formula & symmetry & theory & result \\
\hline
Bi$_2$LaTe$_4$I & P3m1 & r²SCAN with spin-orbit coupling & r2SCAN spin splitting at the valence band maximum 130 meV; r²SCAN linear spin-splitting constant α$_{VBM}$ 1.76 eV Å; r2SCAN Rashba fraction of the VBM spin texture 100 %; fraction of the valence-band-edge spin texture along a single axis (r2SCAN) 50 %; overall uniaxial spin fraction at the valence band maximum in r²SCAN 50 % \\
HgSrNaKSbAs & Pmc2$_1$ & r²SCAN with spin-orbit coupling & r2SCAN spin splitting at the valence band maximum 15 meV; r²SCAN linear spin-splitting constant α$_{VBM}$ 1.05 eV Å; r2SCAN Rashba fraction of the VBM spin texture 74 %; fraction of the valence-band-edge spin texture along a single axis (r2SCAN) 94 %; overall uniaxial spin fraction at the valence band maximum in r²SCAN 91 % \\
In$_{27}$Rb$_8$Sb$_{19}$ & R3m & r²SCAN with spin-orbit coupling & r2SCAN spin splitting at the valence band maximum 0.000 meV; r²SCAN linear spin-splitting constant α$_{VBM}$ 0.03 eV Å; r2SCAN Rashba fraction of the VBM spin texture 0.00 %; r2SCAN spin splitting at the conduction band minimum 0.000 meV; linear spin-splitting coefficient at the conduction band minimum (r2SCAN) 0.01 eV Å \\
Sn5Ge & Ccce & r²SCAN with spin-orbit coupling & r2SCAN spin splitting at the valence band maximum 0.000 meV; r²SCAN linear spin-splitting constant α$_{VBM}$ 0.00 eV Å; r2SCAN Rashba fraction of the VBM spin texture 0.00 %; r2SCAN spin splitting at the conduction band minimum 0.000 meV; linear spin-splitting coefficient at the conduction band minimum (r2SCAN) 0.00 eV Å \\
BiPb$_2$AsF$_4$ & P3m1 & r²SCAN with spin-orbit coupling & r2SCAN spin splitting at the valence band maximum 46 meV; r²SCAN linear spin-splitting constant α$_{VBM}$ 0.71 eV Å; r2SCAN Rashba fraction of the VBM spin texture 100 %; fraction of the valence-band-edge spin texture along a single axis (r2SCAN) 50 %; overall uniaxial spin fraction at the valence band maximum in r²SCAN 50 % \\
Mo8BS16Br3 & R32 & r²SCAN with spin-orbit coupling & r2SCAN spin splitting at the valence band maximum 0.000 meV; r²SCAN linear spin-splitting constant α$_{VBM}$ 0.00 eV Å; r2SCAN Rashba fraction of the VBM spin texture 0.00 %; r2SCAN spin splitting at the conduction band minimum 0.000 meV; valence-band-edge valley splitting calculated with r²SCAN 0.000 meV \\